{"formula": "GaLaBaO4", "sg": "#19", "case": "gap: HSE06, wavelength: 208, period: 108, width: 32, height: 162", "xc": "r2SCAN with the gap of HSE06, with independent particles", "film refractive index at 208 nm": 2.55, "optical constant k of the film at 208 nm": 0.07}